First-principles data

Formula & Symmetry & Method & Remark & ΔE_f [eV/atom] \\
\hline
InRuZrSc & P4mm & hybrid DFT (HSE06) & doubtful: it includes the strain energy of another functional's geometry & -0.67 \\